Computed values

An O atom (neighbours Zn at 1.98 Å (which has 4 O), Zn at 1.99 Å (4 O), Zn at 2.02 Å (4 O), In at 2.07 Å (5 O)) in a-InGaZnO4 (low density, 4.75 g/cc) (pristine, quenched model 5, 1 eV broadening, energies calibrated against the measured ZnO peak) was studied in LAK with a full core hole on r2SCAN geometries (remark: not checked against measurements; a learned potential made the glass), where its σ_peak (O K-edge absorption, 1st of 2 peaks) equals 1.25 Mb and its O K-edge XAS peak cross-section (peak 2 of 2) equals 0.53 Mb.